Computed values

harmonic transition-state theory on optB88-vdW//rev-vdW-DF2 predicts that the bond scission of adsorbed SiHI2 that gives SiHI* and I* on molybdenum (321) (remark: the same calculation in rev-vdW-DF2 missed its lab check on barriers; no saddle, as the path falls straight to the products; a reactant or product has no intact minimum; further bonds break past the saddle) has a log10 of the backward rate constant in site⁻¹ s⁻¹ at 300 °C and unit coverages of 13.1. harmonic transition-state theory on RPBE//rev-vdW-DF2 predicts that Mo(NH3)F* → Mo(NH3)* + F* on the Mo/N-terminated β-Mo2N(001) surface (remark: a lower minimum than the products' lies just after the saddle) has a log10 of the backward rate constant in site⁻¹ s⁻¹ at 300 °C and unit coverages of 8.2. harmonic transition-state theory on r2SCAN+rVV10//rev-vdW-DF2 gives the bimolecular surface reaction of Al(CH3)3 and RhCl3 adsorbates to Al(CH3)3Cl and RhCl2 adsorbates on the (111) face of rhodium (remark: the same calculation in rev-vdW-DF2 missed its lab check on barriers; a pose with a barely broken bond is lower; close to its periodic image, so may depend on the cell's size; only an estimate, as no saddle converged; the slab's lower magnetic state isn't used; further bonds break past the saddle) a log10 of the backward rate constant in site⁻¹ s⁻¹ at 300 °C and unit coverages of 13.1. harmonic transition-state theory on optB88-vdW//rev-vdW-DF2 predicts that the reaction RuOF4* + Al* → RuOF3* + AlF* on Ru(0001) (remark: the same calculation in rev-vdW-DF2 missed its lab check on barriers; further bonds break past the saddle) has a log10 of the backward rate constant in site⁻¹ s⁻¹ at 300 °C and unit coverages of -6.5. harmonic transition-state theory on optB88-vdW//rev-vdW-DF2 predicts that bond scission in CH3C* to give CH3* and a carbon adatom on the Si-terminated PtSi(011) facet (axes ordered b < a < c) (remark: the same calculation in rev-vdW-DF2 missed its lab check on barriers) has a log10 of the backward rate constant in site⁻¹ s⁻¹ at 300 °C and unit coverages of -7.6. harmonic transition-state theory on r2SCAN+rVV10//rev-vdW-DF2 gives I transfer from adsorbed SiH2I to the Si/Ti-terminated C54-TiSi2(131) surface (unit cell with a < b < c) to give SiH2* and I* (remark: the same calculation in rev-vdW-DF2 missed its lab check on barriers; no saddle was found on the path) a log10 of the backward rate constant in site⁻¹ s⁻¹ at 300 °C and unit coverages of 5.4. harmonic transition-state theory on RPBE//rev-vdW-DF2 gives Hf(NH2)Br* → Hf(HBr)(NH)* on Hf/N-terminated HfN(100) (remark: the program warned about an electronic state; a pose with a barely broken bond is lower; probably too high; only an estimate, as no saddle converged) a lg(k_rev/s⁻¹) at 300 °C of 13.1. harmonic transition-state theory on rev-vdW-DF2 predicts that the elementary step CH3CH2OH* + O* → CH3CH2O* + OH* on W(110) (remark: this method missed its lab check on barriers) has a log10 of the backward rate constant in site⁻¹ s⁻¹ at 300 °C and unit coverages of 9.3. harmonic transition-state theory on RPBE//rev-vdW-DF2 predicts that surface decomposition of WO2F* to WOF* + O* on the Si termination of tetragonal-phase WSi2(112) (remark: the surface itself rearranges; the saddle has no imaginary mode on a rigid slab; the barrier may be too low, as DFT didn't follow the whole path) has a log10 of the backward rate constant in site⁻¹ s⁻¹ at 300 °C and unit coverages of 2.9. harmonic transition-state theory on optB88-vdW//rev-vdW-DF2 gives the reaction Al(CH3)3* + RhCl(CO)2* → Al(CH3)3Cl* + Rh(CO)2* on Al/Rh-terminated RhAl(110) (remark: the same calculation in rev-vdW-DF2 missed its lab check on barriers; a pose with a barely broken bond is lower) a log10 of the backward rate constant in site⁻¹ s⁻¹ at 300 °C and unit coverages of 8.6. harmonic transition-state theory on r2SCAN+rVV10//rev-vdW-DF2 predicts that the reaction Ta(NH3)Cp(CO)2* → TaCp(CO)2* + NH3* on N-terminated ε-TaN(10-11) (remark: the same calculation in rev-vdW-DF2 missed its lab check on barriers; the barrier may be far too high, as the path may not begin at the reactant's lowest pose; only an estimate, as no saddle converged) has a log10 of the backward rate constant in site⁻¹ s⁻¹ at 300 °C and unit coverages of 3.1. harmonic transition-state theory on optB88-vdW//rev-vdW-DF2 gives Al(CH3CH(CH2)CH3)3Cl* + RuCl3* → Al(CH3CH(CH2)CH3)2Cl* + Ru(CH3CH(CH2)CH3)Cl3* on the Al-terminated RuAl(100) surface (remark: the same calculation in rev-vdW-DF2 missed its lab check on barriers; the barrier may be far too high, as the path may not begin at the reactant's lowest pose; only an estimate, as no saddle converged) a log10 of the backward rate constant in site⁻¹ s⁻¹ at 300 °C and unit coverages of -0.5.